Computed values

Compound  Space group  Functional  Single-crystal elastic constant C11 [GPa]  Single-crystal elastic constant C12 [GPa]  Single-crystal elastic constant C13 [GPa]  Single-crystal elastic constant C33 [GPa]  Single-crystal elastic constant C44 [GPa]  Single-crystal elastic constant C66 [GPa]
Sr2PdCuN  P4/mmm  r2SCAN  123  32.0  30.2  185  24.5  35.6